Computed values

r²SCAN predicts that Pb3La5P in P6_3/mcm, no. 193 has a spectral reflectance R(λ) at 450 nm of 42 %, a spectral reflectance R(λ) at 550 nm of 47 %, a spectral reflectance R(λ) at 633 nm of 46 % and a spectral reflectance R(λ) at 650 nm of 46 %.
r²SCAN gives Al2Ag in Pmmn, no. 59 a spectral reflectance R(λ) at 450 nm of 78 %, a spectral reflectance R(λ) at 550 nm of 76 %, a spectral reflectance R(λ) at 633 nm of 80 % and a spectral reflectance R(λ) at 650 nm of 81 %.
r²SCAN gives MgIrPdAl in F-43m a spectral reflectance R(λ) at 450 nm of 46 %, a spectral reflectance R(λ) at 550 nm of 56 %, a spectral reflectance R(λ) at 633 nm of 64 % and a spectral reflectance R(λ) at 650 nm of 65 %.
r²SCAN predicts that Y2PdZn3 in Pmm2 has a spectral reflectance R(λ) at 450 nm of 49 %, a spectral reflectance R(λ) at 550 nm of 72 %, a spectral reflectance R(λ) at 633 nm of 74 % and a spectral reflectance R(λ) at 650 nm of 73 %.
r2SCAN+rVV10 predicts that Y5SbSe4 in Immm, no. 71 has a spectral reflectance R(λ) at 450 nm of 18 %, a spectral reflectance R(λ) at 550 nm of 14 %, a spectral reflectance R(λ) at 633 nm of 41 % and a spectral reflectance R(λ) at 650 nm of 48 %.
r²SCAN predicts that Rh6TiMg5 in Cmmm, no. 65 has a spectral reflectance R(λ) at 450 nm of 53 %, a spectral reflectance R(λ) at 550 nm of 54 %, a spectral reflectance R(λ) at 633 nm of 54 % and a spectral reflectance R(λ) at 650 nm of 53 %.
r²SCAN predicts that ScMn3C2 in Amm2 has a spectral reflectance R(λ) at 450 nm of 46 %, a spectral reflectance R(λ) at 550 nm of 48 %, a spectral reflectance R(λ) at 633 nm of 49 % and a spectral reflectance R(λ) at 650 nm of 49 %.
r²SCAN gives Al12RhY4 in Im-3m, no. 229 a spectral reflectance R(λ) at 450 nm of 57 %, a spectral reflectance R(λ) at 550 nm of 57 %, a spectral reflectance R(λ) at 633 nm of 54 % and a spectral reflectance R(λ) at 650 nm of 54 %.
r²SCAN predicts that InCu2Y in Pmma, no. 51 has a spectral reflectance R(λ) at 450 nm of 53 %, a spectral reflectance R(λ) at 550 nm of 52 %, a spectral reflectance R(λ) at 633 nm of 57 % and a spectral reflectance R(λ) at 650 nm of 58 %.
r²SCAN predicts that La3MgCu3 in Cmcm has a spectral reflectance R(λ) at 450 nm of 53 %, a spectral reflectance R(λ) at 550 nm of 63 %, a spectral reflectance R(λ) at 633 nm of 68 % and a spectral reflectance R(λ) at 650 nm of 68 %.
r²SCAN predicts that RuMgSc2C in P4/mmm, no. 123 has a spectral reflectance R(λ) at 450 nm of 49 %, a spectral reflectance R(λ) at 550 nm of 50 %, a spectral reflectance R(λ) at 633 nm of 54 % and a spectral reflectance R(λ) at 650 nm of 55 %.
r2SCAN+rVV10 gives LaGeSb in Cmcm, no. 63 a spectral reflectance R(λ) at 450 nm of 45 %, a spectral reflectance R(λ) at 550 nm of 48 %, a spectral reflectance R(λ) at 633 nm of 47 % and a spectral reflectance R(λ) at 650 nm of 48 %.
r²SCAN predicts that WTaSi in Pnma, no. 62 has a spectral reflectance R(λ) at 450 nm of 51 %, a spectral reflectance R(λ) at 550 nm of 51 %, a spectral reflectance R(λ) at 633 nm of 53 % and a spectral reflectance R(λ) at 650 nm of 53 %.
r²SCAN gives Ga4IrMg in Pmma, no. 51 a spectral reflectance R(λ) at 450 nm of 59 %, a spectral reflectance R(λ) at 550 nm of 60 %, a spectral reflectance R(λ) at 633 nm of 56 % and a spectral reflectance R(λ) at 650 nm of 55 %.
r²SCAN predicts that Ta4NbW5 in P4/mmm has a spectral reflectance R(λ) at 450 nm of 50 %, a spectral reflectance R(λ) at 550 nm of 48 %, a spectral reflectance R(λ) at 633 nm of 55 % and a spectral reflectance R(λ) at 650 nm of 57 %.
r²SCAN predicts that Sr3Rh4Ge4 in I-43m has a spectral reflectance R(λ) at 450 nm of 48 %, a spectral reflectance R(λ) at 550 nm of 41 %, a spectral reflectance R(λ) at 633 nm of 48 % and a spectral reflectance R(λ) at 650 nm of 48 %.
r²SCAN gives ScYS2 in R3m, no. 160 a spectral reflectance R(λ) at 450 nm of 20 %, a spectral reflectance R(λ) at 550 nm of 50 %, a spectral reflectance R(λ) at 633 nm of 63 % and a spectral reflectance R(λ) at 650 nm of 65 %.
r²SCAN predicts that CuPd5Ni4 in P4/mmm, no. 123 has a spectral reflectance R(λ) at 450 nm of 62 %, a spectral reflectance R(λ) at 550 nm of 67 %, a spectral reflectance R(λ) at 633 nm of 72 % and a spectral reflectance R(λ) at 650 nm of 72 %.
r²SCAN gives Ni4SrAs2 in Cmmm, no. 65 a spectral reflectance R(λ) at 450 nm of 44 %, a spectral reflectance R(λ) at 550 nm of 56 %, a spectral reflectance R(λ) at 633 nm of 56 % and a spectral reflectance R(λ) at 650 nm of 56 %.
r²SCAN predicts that Ga2Pt3Sc in P6_3/mmc, no. 194 has a spectral reflectance R(λ) at 450 nm of 43 %, a spectral reflectance R(λ) at 550 nm of 39 %, a spectral reflectance R(λ) at 633 nm of 46 % and a spectral reflectance R(λ) at 650 nm of 48 %.
r²SCAN predicts that Pd7Au in Fm-3m has a spectral reflectance R(λ) at 450 nm of 65 %, a spectral reflectance R(λ) at 550 nm of 68 %, a spectral reflectance R(λ) at 633 nm of 71 % and a spectral reflectance R(λ) at 650 nm of 72 %.
r²SCAN gives Hf6In5Sb in Cmmm a spectral reflectance R(λ) at 450 nm of 49 %, a spectral reflectance R(λ) at 550 nm of 52 %, a spectral reflectance R(λ) at 633 nm of 54 % and a spectral reflectance R(λ) at 650 nm of 54 %.
r²SCAN predicts that Ir3Ru2La2B4 in Fmmm, no. 69 has a spectral reflectance R(λ) at 450 nm of 48 %, a spectral reflectance R(λ) at 550 nm of 48 %, a spectral reflectance R(λ) at 633 nm of 47 % and a spectral reflectance R(λ) at 650 nm of 46 %.
r²SCAN gives Ag3Pd in Pm-3m, no. 221 a spectral reflectance R(λ) at 450 nm of 48 %, a spectral reflectance R(λ) at 550 nm of 61 %, a spectral reflectance R(λ) at 633 nm of 67 % and a spectral reflectance R(λ) at 650 nm of 67 %.
r²SCAN gives AuYSi3 in P2/m, no. 10 a spectral reflectance R(λ) at 450 nm of 52 %, a spectral reflectance R(λ) at 550 nm of 51 %, a spectral reflectance R(λ) at 633 nm of 52 % and a spectral reflectance R(λ) at 650 nm of 52 %.
r2SCAN+rVV10 predicts that ZnPd3Ba2Sb4 in P-4m2, no. 115 has a spectral reflectance R(λ) at 450 nm of 41 %, a spectral reflectance R(λ) at 550 nm of 34 %, a spectral reflectance R(λ) at 633 nm of 39 % and a spectral reflectance R(λ) at 650 nm of 40 %.
r²SCAN predicts that La3Ni2Au4 in C2/m has a spectral reflectance R(λ) at 450 nm of 53 %, a spectral reflectance R(λ) at 550 nm of 52 %, a spectral reflectance R(λ) at 633 nm of 53 % and a spectral reflectance R(λ) at 650 nm of 54 %.
r²SCAN predicts that BaCuIn6 in P4/mmm has a spectral reflectance R(λ) at 450 nm of 65 %, a spectral reflectance R(λ) at 550 nm of 62 %, a spectral reflectance R(λ) at 633 nm of 63 % and a spectral reflectance R(λ) at 650 nm of 62 %.
r²SCAN gives Zr2Co3Si4 in Cmce a spectral reflectance R(λ) at 450 nm of 43 %, a spectral reflectance R(λ) at 550 nm of 45 %, a spectral reflectance R(λ) at 633 nm of 45 % and a spectral reflectance R(λ) at 650 nm of 46 %.
r²SCAN predicts that Ru2TaHf in P4/mmm, no. 123 has a spectral reflectance R(λ) at 450 nm of 52 %, a spectral reflectance R(λ) at 550 nm of 49 %, a spectral reflectance R(λ) at 633 nm of 43 % and a spectral reflectance R(λ) at 650 nm of 43 %.
r²SCAN predicts that Al2Ni5 in Cccm, no. 66 has a spectral reflectance R(λ) at 450 nm of 55 %, a spectral reflectance R(λ) at 550 nm of 61 %, a spectral reflectance R(λ) at 633 nm of 65 % and a spectral reflectance R(λ) at 650 nm of 65 %.
r²SCAN gives Ga2RhRuLa in I-4m2, no. 119 a spectral reflectance R(λ) at 450 nm of 44 %, a spectral reflectance R(λ) at 550 nm of 58 %, a spectral reflectance R(λ) at 633 nm of 58 % and a spectral reflectance R(λ) at 650 nm of 58 %.